| compound | space group | case | theory | DOS near E_F (about ±0.4 eV) [states/eV per atom] |
|---|---|---|---|---|
| TaVW4Mo2 intermetallic | P-4m2 | neutral point defect W(Mo), calculated in a cell of 32 atoms | r2SCAN | 0.429 |